Calculated properties

W2C (Pbcn), (121) surface by DFT-r2SCAN => surface energy 2.87 J m⁻²
Y2Si3O3N4 (P-421m), (001) surface by DFT-r2SCAN (remark: may be polar) => surface energy 3.15 J m⁻²